Computed values

We ran HISS on the oxygen interstitial (O_i) in the vicinity of the SiO2–4H-SiC(11-20) interface (1.1 Å into the 4H-SiC from interface 2, bonded to 2 Si at charge 0, bonded to 2 Si at charge -2) (remark: one site in one model; shallow levels aren't counted; its rebonding leaves an atom further out short of a bond; the defect moves or rebonds away from this site; its depth differs with its charge) and found that its stable charge state q at EF = EV (4H-SiC) is 0.00 e and its thermodynamically stable charge state with the Fermi level at the 4H-SiC CBM is -2 e.